First-principles data

hexagonal Ag3Cu3Sn2 (space group P-6m2, no. 187), uniaxially strained by -1.2% along [1-100] by MACE-MPA-0 (machine-learned potential) => V/N 17.0 Å³ per atom